DFT results

Zn₃Bi₂S₂Cl₈ (C2/m)
functional: PBE+D3(BJ)
ΔEf: -0.97 eV/atom

NbSiC₂ (P3m1)
functional: rSCAN
remark: doubtful: it includes the strain energy of another functional's geometry
ΔEf: -0.08 eV/atom

CuLaC2O6 (R-3)
functional: PBE+D3(BJ)
remark: doubtful: it includes the strain energy of another functional's geometry
ΔEf: -1.76 eV/atom

Ba₂ZrVS₆ (P3̄m1)
functional: SevenNet-l3i5 (machine-learned potential)
ΔEf: -1.57 eV/atom

Mn₂CoAgSb₂ (R3m)
functional: MACE-MPA-0 (machine-learned potential)
ΔEf: 0.04 eV/atom

dicobalt silicide (P6₃/mmc)
functional: vdW-DF-cx
remark: doubtful: it includes the strain energy of another functional's geometry
ΔEf: -0.41 eV/atom
experimental value: Co2Si (Pnma): formation enthalpy = -115 kJ/mol (298 K)

GeBi₂Sb₂Te₇ (P3m1)
functional: LDA
remark: doubtful: it includes the strain energy of another functional's geometry
ΔEf: -0.14 eV/atom

Fe₂PtPd (I4/mmm)
functional: LDA
remark: doubtful: it includes the strain energy of another functional's geometry
ΔEf: -0.07 eV/atom

YSc₄N₅ (R3̄m)
functional: GGA-PBEsol
remark: doubtful: it includes the strain energy of another functional's geometry
ΔEf: -2.29 eV/atom

rock salt titanium nitride (Fm3̄m)
functional: PW91
ΔEf: -1.80 eV/atom
experimental value: formation enthalpy = -338 kJ/mol (cubic, 298 K)

ordered InP₀.₄As₀.₆ (Cm)
functional: r2SCAN+D3(BJ)
remark: doubtful: it includes the strain energy of another functional's geometry
ΔEf: -0.36 eV/atom

NbO2Br (P4/mmm)
functional: GGA-PBE
ΔEf: -2.02 eV/atom